Simulation summary

(1̄11) facet of monoclinic HfO₂ hydroxylated to 2.3 terminal and 2.3 bridging OH sites per nm², band of the bend of OH bonded to two Hf (the lower in wavenumber of 2 such; one mode per cell) at the reacting site before the step O-H* + SiMe3Cl → O-SiMe3* + HCl, supercell cross-section 1.3 nm²; GGA-PBEsol (remark: not checked against measurements); IR intensity per cell from the dynamic dipole normal to the surface 25 km/mol
hydroxyl-terminated α-Al₂O₃(0001) (15.3 μ-OH/nm²), band of the C-C stretch of CH bonded to two C and Hf (mixed with the bend of CH bonded to two C and Hf; the highest in wavenumber of 4 such; one mode per cell) at the reacting site after the step O-H* + Hf(MeCp)2Me(OMe) → O-Hf(MeCp)2(OMe)* + CH4, supercell cross-section 1.4 nm²; GGA-PBEsol (remark: not checked against measurements; the product may have lower forms; rough, from few k-points); IIR per cell (in-plane, x + y) 15 km/mol
Si(110) slab with H atoms on the remaining surface sites, band of the antisymmetric deformation of CH3 bonded to Si (2 modes per cell) at the reacting site after the step SiH3CH3(g) → SiH2CH3* + H* (at two bonded surface atoms (bare Si and bare Si)), supercell cross-section 1.3 nm²; r²SCAN+rVV10 (remark: not checked against measurements; this method's intensities are noisy on Si and Ge, and weak ones by twofold or more; the product may have lower forms); IR intensity per cell from the dynamic dipole normal to the surface 2.5 km/mol
β-Si3N4(0001) with 6.0 NH2 and 6.0 NH per nm², band of the Mo-N stretch of N bonded to Mo and Si (mixed with the twist of NH2 bonded to two Si; one mode per cell) at the reacting site after the step N-H* + MoCl5 → N-MoCl4* + HCl, 1.5 nm² cell; r²SCAN+rVV10 (remark: not checked against measurements; the product may have lower forms); IR intensity per cell from the dynamic dipole normal to the surface 140 km/mol
a-SiO₂ surface at a coverage of 4.1 OH/nm², band of the C-C stretch of CH3 bonded to C (mixed with the N-C stretch of CH3 bonded to N; one mode per cell) at the reacting site after the step O-H* + Hf(NEtMe)4 → O-Hf(NEtMe)3* + HNEtMe, supercell cross-section 1.5 nm²; r²SCAN+rVV10 (remark: not checked against measurements; one small patch, and a learned potential made the glass; the product may have lower forms); IR intensity per cell from the dynamic dipole normal to the surface 27 km/mol
saturated AlN(101̄0) with one Al–NH₂ bond per topmost Al and one N–H bond per topmost N, band of the scissor of NH2 bonded to Al (6 modes per cell), supercell cross-section 0.9 nm²; GGA-PBEsol (remark: not checked against measurements); IR intensity per cell from the dynamic dipole normal to the surface 98 km/mol
GaN(0001) surface with 75% of the surface Ga sites terminated by NH₂ and 25% by NH₃, band of the rock of NH2 bonded to Ga (mixed with the rock of NH3 bonded to Ga; wag of NH2 bonded to Ga; the highest in wavenumber of 3 such; one mode per cell), supercell cross-section 1.0 nm²; rev-vdW-DF2 (remark: not checked against measurements; the slab has an unscreened polarization field); IR intensity per cell from the dynamic dipole normal to the surface 16 km/mol
otherwise H-covered 3C-SiC(001)-2×1, band of the C-C stretch of CH bonded to C and Si (one mode per cell) at the reacting site after the step C2H2(g) → C2H2* (at the two atoms of one dimer (bare Si and bare Si)), supercell cross-section 1.5 nm²; GGA-PBEsol (remark: not checked against measurements; the product may have lower forms; rough, from few k-points); IIR per cell (in-plane, x + y) 0.0 km/mol